| crystal | symmetry | case | functional | remark | change in formation energy at a hydrostatic volume change of -1.5% (charge -2, Fermi level at the valence band top) [meV] | change in formation energy at a hydrostatic volume change of +1.5% (charge -2, Fermi level at the valence band top) [meV] | change in formation energy at -2% biaxial strain in the (001) plane (charge -2, Fermi level at the valence band top) [meV] | change in formation energy at +2% biaxial strain in the (001) plane (charge -2, Fermi level at the valence band top) [meV] | change in formation energy at -1% strain under uniaxial stress along [100] in the most favourable orientation (charge -2, Fermi level at the valence band top) [meV] | change in formation energy at +1% strain under uniaxial stress along [100] in the most favourable orientation (charge -2, Fermi level at the valence band top) [meV] |
|---|---|---|---|---|---|---|---|---|---|---|
| alpha-quartz SiO2 | P3221 | Ga on Si's site next to interstitial H, in its lowest form at each charge | DFT-HSE06 | the pair may not be bound; not checked against measurements | 70 | -74 | 205 | -250 | 44 | -93 |